{"compound": "orthorhombic Mg5Ag6Au", "space_group": "Immm, No. 71", "method": "r2SCAN", "ε2^inter(3 eV)": 5.7, "ε2^inter(5 eV)": 2.7}
{"compound": "monoclinic TlFe2PdCl8", "space_group": "C2/m, No. 12", "method": "r2SCAN+U+rVV10", "magnitude of the Fe spin magnetic moment with spin-orbit coupling [μB]": 3.82, "magnitude of the Pd spin magnetic moment with spin-orbit coupling [μB]": 0.46}
{"compound": "CeRhPbH2", "space_group": "P63/mmc", "method": "r2SCAN", "C_abs/V of a small sphere in water (400–700 nm) [μm²/μm³]": 14, "C_abs/V of a small sphere in water (700–1350 nm) [μm²/μm³]": 10}
{"compound": "(C4H8N10)Cl2·2H2O", "space_group": "P-1", "method": "r2SCAN+rVV10", "conduction-band effective mass at 3° from [10−1] [m₀]": 4.5, "conduction-band effective mass at 24° from [101] [m₀]": 26}
{"compound": "monoclinic TiMo2Te6", "space_group": "C2/m, No. 12", "method": "r2SCAN+rVV10", "Fermi-level density of states [per eV per atom]": 0.35}
{"compound": "tetragonal Hf3Co2Pd", "space_group": "P4/mmm, No. 123", "method": "r2SCAN", "normalized volume derivative of the magnetic moment, (V/M)(dM/dV)": 1.59, "modulus of hydrostatic compression [GPa]": 152}
{"compound": "monoclinic La6Ge2AsTe3", "space_group": "C2/m, No. 12", "method": "r2SCAN+rVV10", "V/N [A^3/atom]": 32.2}
{"compound": "triclinic CsGaCl3", "space_group": "P-1, No. 2", "method": "r2SCAN+rVV10", "electron effective mass mn* (density of states) [m₀]": 2.4, "effective density of states in the conduction band at 300 K [cm⁻³]": 9.2e+19, "energy separation to the next conduction band [eV]": 0.69, "mh* [m₀]": 2.4, "valence-band density-of-states effective mass [m₀]": 3.2, "300 K effective density of valence-band states NV [cm⁻³]": 1.4e+20}